DFT results

| compound | case | theory | remark | anisotropic hyperfine constant b of ⁹³Nb (A∥ = a + 2b) [MHz] |
|---|---|---|---|---|
| monoclinic HfO₂ | niobium–strontium complex (Nb_Hf–Sr_Hf), charge -2, spin 1/2, about C1 symmetry, nucleus: Nb with 7 O at 1.93 to 2.32 Å, part of the defect and with the most spin | r²SCAN on HSE06 geometries | transition-metal guests' couplings missed their lab check; the orbital term is left out, and may be large; in a test radical the isotropic part was over 25% off the all-electron value | -89.7 |